Calculated properties

MACE-MPA-0 (machine-learned potential) predicts that tetragonal Al1 In1 P2 in P-4m2 has a mixing enthalpy with respect to F-43m InP and F-43m AlP of 9.682 meV atom⁻¹.